Task: estimate the r2SCAN result for triclinic ordered Sr5N2Se0.5S1.5 (#1).
Answer: mean atomic volume 25.5 Å³ per atom

Task: estimate the GAM result for tetragonal Ru8 Sn1 (#139) (remark: doubtful: it includes the strain energy of another functional's geometry).
Answer: formation enthalpy 0.02 eV atom⁻¹

Task: estimate the r²SCAN+D3(BJ) result for trigonal Mo3 S7 Se1 V1 (#156).
Answer: total magnetic moment per atom 0.08 Bohr magnetons per atom

Task: estimate the PBEsol result for cubic Pu1 Rh2 (#227).
Answer: formation enthalpy -0.60 eV atom⁻¹
When it is measured, the formation enthalpy is -180 kJ/mol, or -0.62 eV/atom (298 K, Knudsen effusion mass spectrometry).

Task: estimate the HSE12s result for hexagonal In1 Ti1 Zn1 (#194).
Answer: frequency of the lowest Γ-point optical mode (negative values denote imaginary frequencies) 48.85 1/cm

Q: What does r2SCAN give for MnB2 (P6/mmm)?
A: The mean density of states in a window of roughly ±0.4 eV centred on E_F is 0.108 states/eV per atom and the largest on-site spin moment is 2.985 Bohr magnetons.
As measured, it has an ordered moment of 2.6 μB (for Mn, 77 K).

Task: estimate the LAK result for trigonal N2 Ti1 W1 (#156) (under uniaxial strain of +1.6% in the [1-100] direction, other dimensions fixed).
Answer: computed energy gap 0.00 eV

Task: estimate the r2SCAN result for monoclinic In1 Lu1 Sc2 Se8 Tl4 (#12) (at 0.5 GPa).
Answer: 589 nm reflectivity 31.62 %, n at 589 nm 3.555, extinction coefficient at 589 nm 0.213, n at 193 nm 1.175 and extinction coefficient at 193 nm 2.048

Task: estimate the GFN1-xTB (tight binding) result for ZrPd8 (I4/mmm) (remark: without LO-TO splitting).
Answer: highest Γ-point phonon frequency 170 1/cm

Task: estimate the OFR2 result for cubic Mn1 Ni7 (#225) (at 4 GPa).
Answer: mean density of states in a window of roughly ±0.2 eV centred on E_F 1.035 states/eV per atom, spin polarisation near the Fermi level -60.44 % and largest on-site spin moment 3.316 Bohr magnetons

Task: estimate the LDA result for orthorhombic Mo2 Si4 Ta1 Ti1 (#25) (remark: doubtful).
Answer: mean density of states in a window of roughly ±0.2 eV centred on E_F 0.454 states/eV per atom

Task: estimate the SCAN+rVV10 result for triclinic ordered HfPtZn0.75Cd0.25 (#2) ((010) plane strained biaxially by +2.4%).
Answer: mean density of states in a window of roughly ±0.4 eV centred on E_F 0.400 states/eV per atom

Task: estimate the rev-vdW-DF2 result for Al3AsSeS2 (Cm).
Answer: mean atomic volume 20.8 Å³ per atom

Task: estimate the MS-PBEl result for tetragonal Cu1 In1 Mn2 S4 (#121) (remark: doubtful).
Answer: direction-averaged hole mass m_h (harmonic mean) 2.220 m_e

Q: What does PET-OMat-S (machine-learned potential) give for InSb (Cmcm) (+2% biaxial strain in the (100) plane, other dimensions held)?
A: The E_strained − E_unstrained is 6.039 meV/atom and the mean in-plane normal stress in the tension-positive convention is 1.510 GPa.

Q: What does PET-MAD-S 1.6 (machine-learned potential) give for rhombohedral Se3 Sn2 Te2 Zn3 (#166)?
A: The mean atomic volume is 23.9 Å³ per atom.

Task: estimate the PBEsol+DMFT result for tetragonal Co2 Fe1 Pd1 (#123).
Answer: largest screened d-shell local moment in the paramagnetic phase 2.430 Bohr magnetons and instantaneous d-shell moment (maximum over sites) 2.704 Bohr magnetons

Q: What does PET-OMat-S+D3(BJ) (machine-learned potential) give for monoclinic ordered Zr0.5Hf0.5S1.75Se0.25 (#8)?
A: The mean atomic volume is 22.6 Å³ per atom.

Task: estimate the GLLB-SC result for trigonal Cl6 Mg2 Pb1 (#162) (remark: doubtful).
Answer: direction-averaged hole mass m_h (harmonic mean) 1.095 m_e

Q: What does r2SCAN give for tetragonal Cr2 N4 Nb1 W4 Zr1 (#107) (uniaxial strain ε = -1.2% along [001])?
A: The lattice constant a is 4.324 Å, the cell length c is 15.00 Å, the theoretical density is 12.78 g/cc, the nearest-neighbor distance averaged over all atoms is 2.111 Å, the minimum distance from Cr to its nearest neighbors is 1.928 Å and the longest Cr bond length in the first coordination shell is 1.969 Å.

Task: estimate the r²SCAN-L result for orthorhombic N3 W4 (#65).
Answer: mean density of states in a window of roughly ±0.2 eV centred on E_F 0.369 states/eV per atom

Task: estimate the OFR2 result for tetragonal Hg2 Te3 Zn1 (#139).
Answer: mean density of states in a window of roughly ±0.2 eV centred on E_F 0.507 states/eV per atom

Q: What does MGGAC give for orthorhombic Co2 Fe3 Ir1 Rh2 (#69)?
A: The mean density of states in a window of roughly ±0.2 eV centred on E_F is 0.744 states/eV per atom, the spin polarisation near the Fermi level is -30.71 % and the largest on-site spin moment is 3.081 Bohr magnetons.

Q: What does r2SCAN give for Au2CuSn4 (C2/m) (+4.5% biaxial strain in the (010) plane)?
A: The relative change in the (010) interplanar spacing is -5.076 %.